DFT results

At the the study of doping limits (r²SCAN, against HSE06's band edges) level, CaHgSe2 (Pnnm, No. 58) shows a p-type doping limit above the valence-band top of 0.13 eV, a n-type doping limit below the conduction-band bottom of 0.62 eV and a lower doping limit of 0.13 eV.